Computed values

BaSr3Cd4Bi4S2 (Amm2) by optPBE-vdW (remark: doubtful) -> density of states within about 0.4 eV of the Fermi level 0.405 states/eV per atom
CaI2 (Pnma) by DD-r²SCANH -> calculated band gap 5.70 eV; vs observed: CaI2 (P-3m1): band gap = 6.0 eV